Calculations on Sn2Pb4S2TeSe3 in Cm with DFT (PBEsol) yield an alloy formation enthalpy from the P3m1 parent compounds Pb2SnSTe2 and Pb2SnSSe2 of 7.961 meV per atom. Calculations on Sn2Pb4S2Te3Se in Cm with DFT (r2SCAN) (remark: doubtful: it includes the strain energy of another functional's geometry) yield an alloy formation enthalpy from the P3m1 parent compounds Pb2SnSTe2 and Pb2SnSSe2 of 7.236 meV per atom.